Computed values

Within DFT (PBEsol), a neutral Cd vacancy (site 3 of 5) in Cd5ZnS2Se4 in Cm (36-atom cell, from the pure elements) is found to have a formation enthalpy of 3.46 eV.
Neutral antisite Te on the Mo sublattice (TeMo) (site 3 of 3) in TaMo3Se4Te4 in Cm (24-atom cell, from the pure elements) was studied in r²SCAN+rVV10, where its formation enthalpy equals 3.55 eV.
Within rVV10, neutral antisite Se on the S sublattice (SeS) (site 1 of 2) in TiSn4S2Se8 in P3m1 (60-atom cell, from the pure elements) (remark: doubtful: the cells may differ in a second way, such as a distortion that only some of them made, so their differences needn't come from the stated change) is found to have a formation enthalpy of 0.21 eV.
Within PET-OMAD-S (machine-learned potential), a neutral In vacancy (next to 6 In and 8 Pd) in IrPd3In4 in P4/mmm (32-atom cell, from the pure elements) is found to have a formation enthalpy of 1.46 eV.
The neutral Nb vacancy (VNb) in Sr2NbO4 in I4/mmm (35-atom cell, from the pure elements) was studied in hybrid DFT (HSE06) (remark: doubtful: it includes the strain energy of another functional's geometry), where its formation enthalpy equals -0.40 eV.
Within DFT (r2SCAN), the neutral Mo vacancy (VMo) (8-fold site) in Mo5Cr4 in I4/mmm (27-atom cell, Cr-rich) (remark: doubtful) is found to have a formation enthalpy of 3.00 eV.
The neutral Ga vacancy (VGa) (site 3 of 3) in Ga3Al3AsSb5 in Pm (24-atom cell, from the pure elements) was studied in PET-MAD-S 1.6 (machine-learned potential), where its formation enthalpy equals 2.55 eV.
Within DFT (r2SCAN), neutral antisite Fe on the Ga sublattice (FeGa) (site 2 of 2) in ordered FeGa0.5Al0.5 in Pm-3m (32-atom cell, from the pure elements) is found to have a formation enthalpy of -1.31 eV.